Computed values

Calculations on diffusion of the interstitial O along the Σ3 (111)[1-10] symmetric tilt grain boundary in CsCl-type NiAl with DFT-r2SCAN (remark: not checked against measurements) yield a migration barrier (along [1-10]) of 1.06 eV, a migration barrier (along [11-2]) of 1.06 eV, a migration barrier in the easiest direction minus the bulk's of 1.00 eV and a migration barrier in the easiest direction minus the bulk's, plus the segregation energy of -0.42 eV.
With r²SCAN+rVV10, we obtain for the reaction H* + H* → H2(g) (recombinative desorption) at neighbouring atoms of two dimers in one row (Si-H and Ge-H) on H-covered Si₀.₇₅Ge₀.₂₅(001) 2×1 surface, epitaxially strained by −1.0% to match Si (2.36 nm² cell) (remark: this method missed its lab check on barriers; one random arrangement of the alloy) an activation barrier of 2.03 eV, a reverse barrier (from the adsorbed products) of 0.03 eV and an overall barrier (largest rise from any state to a later one, desorption included) of 2.05 eV.
With r²SCAN+rVV10, we obtain for epitaxial Ru strained to the in-plane lattice of Mo(110) (remark: this method missed its lab check on wetting) an energy per atom to add monolayer 1 from the unstrained bulk metal (negative if it wets) of 0.00 eV, an energy per atom to add monolayer 2 from the unstrained bulk metal of 0.54 eV, an energy per atom to add monolayer 3 from the unstrained bulk metal of 0.32 eV, a change in surface energy from the first monolayer, against the bulk metal of -0.01 J/m², a binding energy per atom of the first monolayer against free atoms (positive if bound) of 6.67 eV and an energy per atom to bury the first monolayer under the substrate's top layer of 0.49 eV.
Calculations on an ordered alloy with Sn substituting for 1 of 8 Si atoms in Si in #227 (neutral Si7Sn cell of symmetry P-43m, in tension along [111], other stresses relaxed) with DFT-r2SCAN yield a strain energy (at 1% tensile strain) of 1.1 meV/atom, a strain energy (at 2.5% tensile strain) of 7.0 meV/atom, a strain energy (at 5% tensile strain) of 27.3 meV/atom, a strain energy (at 7.5% tensile strain) of 59.4 meV/atom, a strain energy (at 10% tensile strain) of 101.6 meV/atom and a strain energy (at 12.5% tensile strain) of 152.0 meV/atom.
With r²SCAN+rVV10, we obtain for one H2O molecule in glassy Si₂N₂O (at one cell's lowest site, centred 2.37 Å from the nearest atom of the undisturbed glass, closest contact H to O 1.72 Å, at rest) (remark: a learned potential made the glass; for the intact gas, which may also react with the glass) a harmonic wavenumber of the guest with the glass held still (highest mode) of 3710 cm-1, a harmonic wavenumber of the guest with the glass held still (2nd highest mode) of 3290 cm-1, a harmonic wavenumber of the guest with the glass held still (3rd highest mode) of 1620 cm-1, a harmonic wavenumber of the guest with the glass held still (4th highest mode) of 770 cm-1, a harmonic wavenumber of the guest with the glass held still (5th highest mode) of 590 cm-1 and a harmonic wavenumber of the guest with the glass held still (6th highest mode) of 490 cm-1.
Calculations on the gas-phase reaction Zr(NMe2)4(PMe3) → Zr(NMe2)4 + PMe3 with PBE0-D3(BJ) (remark: not checked against measurements) yield a bond dissociation enthalpy at 298 K of 54.0 kJ/mol and a reaction entropy at 298 K and 1 bar of 177 J/(mol K).
Calculations on an O atom (bonded to 3 In and 1 Ga; 3.12 Å from the defect) at an O vacancy (charge 0; the missing O was bonded to 1 In, 1 Ga and 1 Zn; nearest metals In at 1.6 Å, Ga at 1.7 Å, Zn at 1.8 Å, In at 3.7 Å and Zn at 4.0 Å) in amorphous InGaZnO4 of low density (4.75 g/cm³) with DFT-r2SCAN (remark: such values missed their lab check; a learned potential made the glass) yield a quadrupole coupling C_Q of ¹⁷O of -2.99 MHz and a field-gradient asymmetry η of 0.56.
Calculations on the reaction ZrCl4 → ZrCl3* + Cl* at a full inhibitor layer of (dimethylamino)trimethylsilane (bound by SiMe3(NMe2) → SiC5H14N* + ½ H2; 2.0 per nm²), less one molecule per cell, on bare (110) face of tungsten (1.48 nm² cell) with r²SCAN+rVV10 yield a Bader charge of the reacting W atom at the transition state of 0.10 e, a Bader charge of the reacting Zr atom at the transition state of 1.79 e and a Bader charge of the reacting Cl atom at the transition state of -0.68 e.